Simulation summary

When the reaction MoO2Cl2(g) + 5 Si2Cl6(g) + 2 H2(g) → MoSi2(s) + 8 SiCl4(g) + 2 H2O(g) is calculated with ωB97M-V with measured sublimation enthalpies and rev-vdW-DF2's formation energy of the solid (remark: this method missed its lab check), the ΔH_r at 298 K is -5.18 eV.
When the reaction Pt(CH3)2(CO)2(g) + 3 O3(g) → Pt(s) + 5/2 CO2(g) + 3 O2(g) + 3/2 CH4(g) is calculated with ωB97M-V with measured sublimation enthalpies (remark: this method missed its lab check), the ΔH_r at 298 K is -14.85 eV.